Calculated properties

P adsorbed on Cu(100), 1.7 P atoms/nm², most stable site
functional: rev-vdW-DF2
P vibrational frequency (lowest of three modes, frozen lattice): 247 cm⁻¹
P vibrational frequency (second highest of three modes, frozen lattice): 250 cm⁻¹
P vibrational frequency (highest of three modes, frozen lattice): 269 cm⁻¹